Calculated properties

O vacancy close to the interface between SiO$_2$ and 4H-SiC(1-100), interface 1, depth 0.4 Å into a-SiO$_2$, 2 silicon neighbors by DFT-HSE06 (remark: one site in one model; its rebonding leaves an atom further out short of a bond; involves a charge that breaks a bond of the interface's own; this method missed its lab check) -> isotropic Si-29 hyperfine coupling of the atom with the most spin (charge state -1) -578.5 MHz